First-principles data

crystal	symmetry	system	theory	remark	result
SiO2	P42/mnm	(001) surface, rutile-type structure, 16.0 Å slab, relaxed in the 1×1 cell, cut between atomic planes 1.33 Å apart, with Si and O outermost on both sides, for the Si atom 0.35 Å below the outermost atom	r2SCAN meta-GGA	may depend on the slab's thickness	out-of-plane displacement Δz from the bulk site (positive outward) -0.22 Å; in-plane displacement from the bulk position 0.00 Å; net Bader charge 3.18 e; d_min(Si-O) 1.658 Å
cubic CuBe(211) surface	Pm-3m, #221	16.4 Å thick slab, relaxed (1×1) surface cell, cleaved between planes 1.09 Å apart, both surfaces terminated by Cu and Be, Be atom 0.03 Å below the topmost atom	r2SCAN meta-GGA	-	out-of-plane displacement Δz from the bulk site (positive outward) -0.19 Å; in-plane displacement from the bulk position 0.06 Å; net Bader charge 1.28 e; d_min(Be-Cu) 2.182 Å
tetragonal stannous oxide (SnO)	P4/nmm, #129	(001) facet, litharge structure, 19.1 Å slab, relaxed in the 1×1 cell, cut between atomic planes 2.48 Å apart, with Sn outermost on both sides, for the outermost Sn atom	r²SCAN+rVV10	-	out-of-plane displacement Δz from the bulk site (positive outward) 0.02 Å; in-plane displacement from the bulk position 0.00 Å; net Bader charge 1.34 e; d_min(Sn-O) 2.225 Å
cubic titanium mononitride (TiN)	Fm-3m, #225	[11-2]-oriented open step on the nitrogen-terminated (111) face, (243) vicinal surface, unreconstructed, single-layer step, terrace 8.9 Å, lowest-energy edge termination in PBEsol at midway chemical potentials, lowest-coordinated atom N with 3 neighbours, N-deficient by 1 per period w.r.t. crystal and terraces, for Ti with coordination 4 within 2.53 Å	DFT (PBEsol)	-	outward relaxation perpendicular to the vicinal surface relative to the bulk-terminated position -0.26 Å; average change from bulk in the lengths of bonds to neighboring atoms -7.7 %; occupied d-band center relative to the Fermi level -3.69 eV
tetragonal zirconium oxide (ZrO2)	P42/nmc, #137	(100) facet, tetragonal structure, 18.0 Å slab, relaxed in the 1×1 cell, cut between atomic planes 1.80 Å apart, with Zr and O outermost on both sides, for the outermost O atom	r2SCAN meta-GGA	may depend on the slab's thickness	out-of-plane displacement Δz from the bulk site (positive outward) 0.17 Å; in-plane displacement from the bulk position 0.86 Å; net Bader charge -1.32 e; d_min(O-Zr) 2.114 Å